Calculated properties

* paired Y_Hf and V_O at the 180° DW on (100) in o-HfO₂ (Pca2_1), tetragonal order retained and polar layers in registry across the DW, defect charge +1, sites (0.5, 0, 0.5) and (0.25, -0.25, 0.25) of the nonpolar reference cell, O site coordination 3, 1 pair/51 Å² of DW, DW propagation by intra-tetrahedral O displacement: LDA on r2SCAN+rVV10 geometries (remark: not checked against measurements; the wall slides freely from some places; the fixed cell favours places midway through a step; depends on the cell's width; uncorrected for its images' field, which can attract the wall) ΔE_barrier for the DW to pass the defect, overall, easier direction 0.879 eV, ΔE_barrier for the DW to pass the defect, overall, harder direction 1.121 eV
* Sc_Ga–V_N complex at the 180° (101̄0) domain wall in wurtzite GaN, IDB* zigzag wall, q = +1, defect sites (0.333, 0.667, 0) and (-0.333, 0.333, 0) in the paraelectric reference cell, 99 Å² of wall per defect, wall kept planar as it moves: r2SCAN on r2SCAN+rVV10 geometries (remark: not checked against measurements; uncorrected for its images' field, which can attract the wall) ΔE_barrier for the DW to pass the defect, overall, easier direction 3.813 eV, ΔE_barrier for the DW to pass the defect, overall, harder direction 3.829 eV
* missing O atom at the (010) 180° domain wall of ferroelectric orthorhombic HfO₂ (space group Pca2₁), with the tetragonal pattern kept and the polar layers in register, at -1% biaxial strain across the polar axis, charge +2, defect at (0.25, 0.25, 0.25) of the non-polar parent's cell, 4-fold O site, one defect per 53 Å² of wall, wall moving with oxygen staying in its cation tetrahedron: LDA on r2SCAN+rVV10 geometries (remark: not checked against measurements; the wall slides freely from some places; uncorrected for its images' field, which can attract the wall) ΔE_barrier for the DW to pass the defect, overall, easier direction 1.101 eV, ΔE_barrier for the DW to pass the defect, overall, harder direction 1.104 eV
* Y impurity replacing Hf at the 180° DW on (010) in the polar o-phase (Pca2_1) of Hf₀.₅Zr₀.₅O₂, with the tetragonal pattern kept and the polar layers in register, cations ordered in planes that alternate along c, at +1% biaxial strain across the polar axis, charge -1, defect at (0, 0, 0) of the non-polar parent's cell, one defect per 53 Å² of wall, wall moving with oxygen staying in its cation tetrahedron: HSE06 on r2SCAN+rVV10 geometries (remark: not checked against measurements; uncorrected for its images' field, which can attract the wall) ΔE_barrier for the DW to pass the defect, overall, easier direction 0.276 eV, ΔE_barrier for the DW to pass the defect, overall, harder direction 0.280 eV
* Si in place of Hf at the head-to-tail 90° domain wall on (011) in polar orthorhombic (Pca21) HfO2, a twin that exchanges b and c, by the operation (a,c,b), charge 0, defect at (0.5, 0.5, 0) of the non-polar parent's cell, one defect per 74 Å² of wall, wall moving with oxygen staying in its cation tetrahedron: r2SCAN+rVV10 (remark: not checked against measurements; the wall slides freely from some places; only estimated from the clean wall's barrier) ΔE_barrier for the DW to pass the defect, overall, easier direction 1.060 eV, ΔE_barrier for the DW to pass the defect, overall, harder direction 1.066 eV
* missing O atom at the (100) 180° domain wall of ferroelectric orthorhombic Hf₀.₅Zr₀.₅O₂ (space group Pca2₁), tetragonal mode preserved across the wall, polar layers in registry, layered cation order along c, q = +2, defect at (0.25, 0.75, 0.25) in the nonpolar parent cell, 3-fold coordinated O site, one defect per 51 Å² of wall, wall motion with O remaining in its cation tetrahedron: r2SCAN on r2SCAN+rVV10 geometries (remark: not checked against measurements; the defect changes its form as the wall passes; a layer can be half reversed, so the wall's places are only nominal; the periodic cell distorts the wall's potential step; the wall slides freely from some places; the fixed cell favours places midway through a step; depends on the cell's width; a well on the path isn't counted; uncorrected for its images' field, which can attract the wall) ΔE_barrier for the DW to pass the defect, overall, easier direction 1.042 eV, ΔE_barrier for the DW to pass the defect, overall, harder direction 1.109 eV
* Sc in place of Al paired with O in place of N at the 180° domain wall on (10-10) in wurtzite AlN, the zigzag inversion boundary IDB*, charge +1, defect at (0.333, 0.667, 0) and (-0.333, 0.333, 0) of the non-polar parent's cell, one defect per 185 Å² of wall, wall moving held flat: r2SCAN on r2SCAN+rVV10 geometries (remark: not checked against measurements; the path didn't fully converge; uncorrected for its images' field, which can attract the wall) ΔE_barrier for the DW to pass the defect, overall, easier direction 6.237 eV, ΔE_barrier for the DW to pass the defect, overall, harder direction 6.246 eV
* Al in place of Hf paired with a vacancy of O at the head-to-tail 90° domain wall on (011) in polar orthorhombic (Pca21) Hf0.5Zr0.5O2, a twin that exchanges b and c, by the operation (a,c,b), cations ordered in planes that alternate along a, charge +1, defect at (0, 0, 0) and (0.25, -0.25, -0.25) of the non-polar parent's cell, 3-fold O site, one defect per 75 Å² of wall, wall moving with oxygen staying in its cation tetrahedron: LDA on r2SCAN+rVV10 geometries (remark: not checked against measurements; the periodic cell distorts the wall's potential step; the wall slides freely from some places; only estimated from the clean wall's barrier; uncorrected for its images' field, which can attract the wall) ΔE_barrier for the DW to pass the defect, overall, easier direction 0.795 eV, ΔE_barrier for the DW to pass the defect, overall, harder direction 0.795 eV